Calculated properties

Q: What does hybrid DFT (HSE06) give for Pb3CdTe4 (space group R-3m) (-2.4% biaxial strain in the (0001) plane)?
A: The theoretical E_gap is 0.46 eV.

Q: What does HSE12s give for Cs2SiS3 (space group C2/m)?
A: The theoretical E_gap is 4.05 eV.

Task: estimate the GW (G0W0@HSE06) result for C6H4F8N2O6 (space group P-1) (-0.8% biaxial strain in the (100) plane).
Answer: theoretical E_gap 9.58 eV

Q: What does vdW-DF-cx give for AgAuGaBO4 (space group I-4)?
A: The theoretical E_gap is 0.00 eV.

Task: estimate the DFT (PBEsol) result for cubic perovskite HfSrO3 (relaxed from Pm-3m).
Answer: theoretical E_gap 3.69 eV
Experiment gives it a band gap of 6.1 eV (cubic perovskite).

Task: estimate the DFT (LDA) result for C28H32CdO9 (space group C2).
Answer: theoretical E_gap 2.80 eV

Task: estimate the HSE12 result for ordered Si0.375Ge0.625O2 (space group P1) (at 1.5 GPa).
Answer: theoretical E_gap 6.57 eV

Task: estimate the HSE03 result for CoRu7 (space group Fm-3m).
Answer: theoretical E_gap 0.00 eV

Task: estimate the r2SCAN+rVV10 result for alpha-TiCl3 (space group R-3).
Answer: theoretical E_gap 0.00 eV

Task: estimate the HSE06@PBE result for In2MgS4 (space group P6_3mc) (+0.5% strain applied along the [1-100] axis).
Answer: theoretical E_gap 1.47 eV

Q: What does DFT (LDA) give for SnHf2S4Te2 (space group P3m1) (-2.4% (0001) biaxial strain, out-of-plane dimension fixed)?
A: The theoretical E_gap is 0.00 eV.

Task: estimate the HSE06+D3(BJ) result for C13H10N4O5 (space group C2).
Answer: theoretical E_gap 2.88 eV

Task: estimate the WC result for Cu2ZnSiS4 (space group Pmn21).
Answer: theoretical E_gap 1.57 eV
Experimentally, it has a band gap of 3.04 eV (orthorhombic, wurtzite-derived).

Task: estimate the evGW0@r2SCAN result for Pb3SnHgSe5 (space group R3m).
Answer: theoretical E_gap 0.50 eV

Task: estimate the LAK result for Cu4HfMg (space group F-43m).
Answer: theoretical E_gap 0.00 eV

Q: What does DFT (LDA) give for C24H18N6 (space group P-1) (-1.2% biaxial strain in the (010) plane)?
A: The theoretical E_gap is 0.18 eV.